formula & space group & theory & net magnetic moment [μB per atom] \\
\hline
CaZn(SO$_{4}$)$_{2}$ & P$\bar{4}$n2 & HSE06 & 0.00 \\
cubic HfV$_{2}$O$_{7}$ & Pa$\bar{3}$ & r2SCAN & 0.00 \\
CaHf$_{2}$(CN$_{2}$)$_{2}$N$_{2}$ & R$\bar{3}$m & r2SCAN & 0.00 \\
Cs$_{8}$ThPt$_{6}$ & R$\bar{3}$ & r²SCAN+rVV10 & 0.00 \\